At the HSE06 on r2SCAN+rVV10 geometries level, sphalerite-structure ZnO:Cd (41.7 at.% of cations) (stress-free, one quasi-random Zn28Cd20O48 cell) (remark: not checked against measurements) shows an E_VBM − E_VBM(wurtzite), aligned at the anions of 0.00 eV and a conduction-band offset relative to the wurtzite phase, aligned at the anions of -0.10 eV.

At the HSE06 on r2SCAN+rVV10 geometries level, rocksalt-structured GaN with 16.7% of its cation sites taken by Mg and 16.7% by Hf (stress-free, one quasi-random Ga32Mg8Hf8N48 cell) (remark: not checked against measurements) shows an E_VBM − E_VBM(wurtzite), aligned at the anions of -0.05 eV and a conduction-band offset relative to the wurtzite phase, aligned at the anions of 0.10 eV.

According to HSE06 on r2SCAN+rVV10 geometries, sphalerite-structure GaN:Dy (25 at.% of cations) (stress-free, one quasi-random Ga36Dy12N48 cell) (remark: not checked against measurements; 4f levels left out) has an E_VBM − E_VBM(wurtzite), aligned at the anions of -0.04 eV and a conduction-band offset relative to the wurtzite phase, aligned at the anions of -0.15 eV.

At the HSE06 on r2SCAN+rVV10 geometries level, rocksalt-structured AlN with 8.33% of its cation sites taken by Mg and 4.17% by Ta (stress-free, one quasi-random Al42Mg4Ta2N48 cell) (remark: not checked against measurements) shows an E_VBM − E_VBM(wurtzite), aligned at the anions of 0.68 eV and a conduction-band offset relative to the wurtzite phase, aligned at the anions of -0.63 eV.

At the HSE06 on r2SCAN+rVV10 geometries level, B3-type GaN with cation-site occupancies of 8.33% Ca and 8.33% Si (stress-free, one quasi-random Ga40Ca4Si4N48 cell) (remark: not checked against measurements) shows an E_VBM − E_VBM(wurtzite), aligned at the anions of 0.13 eV and a conduction-band offset relative to the wurtzite phase, aligned at the anions of -0.11 eV.

At the HSE06 on r2SCAN+rVV10 geometries level, rock salt Al0.75Sc0.25N with In on 12.5% of the cation sites (stress-free, one quasi-random Al30Sc12In6N48 cell) (remark: not checked against measurements) shows an E_VBM − E_VBM(wurtzite), aligned at the anions of 0.97 eV and a conduction-band offset relative to the wurtzite phase, aligned at the anions of -0.16 eV.

According to HSE06 on r2SCAN+rVV10 geometries, sphalerite-structure Al₀.₈₃Sc₀.₁₇N:La (4.17 at.% of cations) (stress-free, one quasi-random Al38Sc8La2N48 cell) (remark: not checked against measurements) has an E_VBM − E_VBM(wurtzite), aligned at the anions of -0.07 eV and a conduction-band offset relative to the wurtzite phase, aligned at the anions of -0.75 eV.

According to HSE06 on r2SCAN+rVV10 geometries, cubic rocksalt (B1) AlN with 16.7% scandium substitution on the cation sublattice (stress-free, one quasi-random Al40Sc8N48 cell) (remark: not checked against measurements) has an E_VBM − E_VBM(wurtzite), aligned at the anions of 1.11 eV and a conduction-band offset relative to the wurtzite phase, aligned at the anions of -0.44 eV.

According to HSE06 on r2SCAN+rVV10 geometries, sphalerite-structure Al₀.₇₅Sc₀.₂₅N:Gd (4.17 at.% of cations) (stress-free, one quasi-random Al34Sc12Gd2N48 cell) (remark: not checked against measurements; 4f levels left out) has an E_VBM − E_VBM(wurtzite), aligned at the anions of -0.02 eV and a conduction-band offset relative to the wurtzite phase, aligned at the anions of -0.75 eV.

At the HSE06 on r2SCAN+rVV10 geometries level, calcium and titanium co-doped AlN, hexagonal BN-like polymorph with planarity enforced, 16.7% and 16.7% of cation sites respectively (stress-free, one quasi-random Al32Ca8Ti8N48 cell) (remark: not checked against measurements) shows an E_VBM − E_VBM(wurtzite), aligned at the anions of 0.45 eV and a conduction-band offset relative to the wurtzite phase, aligned at the anions of -0.52 eV.

According to HSE06 on r2SCAN+rVV10 geometries, zinc blende AlN with Zn on 16.7% of the cation sites and Ta on 8.33% of the cation sites (stress-free, one quasi-random Al36Zn8Ta4N48 cell) (remark: not checked against measurements) has an E_VBM − E_VBM(wurtzite), aligned at the anions of 0.32 eV and a conduction-band offset relative to the wurtzite phase, aligned at the anions of -0.80 eV.

According to HSE06 on r2SCAN+rVV10 geometries, B3-type GaN with cation-site occupancies of 25% Ca and 25% Si (stress-free, one quasi-random Ga24Ca12Si12N48 cell) (remark: not checked against measurements) has an E_VBM − E_VBM(wurtzite), aligned at the anions of 0.29 eV and a conduction-band offset relative to the wurtzite phase, aligned at the anions of -0.09 eV.

According to HSE06 on r2SCAN+rVV10 geometries, B3-type AlN with cation-site occupancies of 8.33% Ca and 8.33% Zr (stress-free, one quasi-random Al40Ca4Zr4N48 cell) (remark: not checked against measurements) has an E_VBM − E_VBM(wurtzite), aligned at the anions of 0.05 eV and a conduction-band offset relative to the wurtzite phase, aligned at the anions of -0.35 eV.

According to HSE06 on r2SCAN+rVV10 geometries, sphalerite-structure AlN:Nd (16.7 at.% of cations) (stress-free, one quasi-random Al40Nd8N48 cell) (remark: not checked against measurements; 4f levels left out) has an E_VBM − E_VBM(wurtzite), aligned at the anions of -0.07 eV and a conduction-band offset relative to the wurtzite phase, aligned at the anions of -0.34 eV.

According to HSE06 on r2SCAN+rVV10 geometries, cubic rocksalt (B1) Al₀.₈₃Sc₀.₁₇N with 50% gallium substitution on the cation sublattice (stress-free, one quasi-random Ga24Al16Sc8N48 cell) (remark: not checked against measurements) has an E_VBM − E_VBM(wurtzite), aligned at the anions of 0.66 eV and a conduction-band offset relative to the wurtzite phase, aligned at the anions of -0.29 eV.

At the HSE06 on r2SCAN+rVV10 geometries level, NaCl-type Al₀.₇₅Sc₀.₂₅N with Zr on 6.25% of cation sites, compensated by 2.08% cation-site vacancies (stress-free, one quasi-random Al32Sc12Zr3N48 cell) (remark: not checked against measurements) shows an E_VBM − E_VBM(wurtzite), aligned at the anions of 0.34 eV and a conduction-band offset relative to the wurtzite phase, aligned at the anions of -1.12 eV.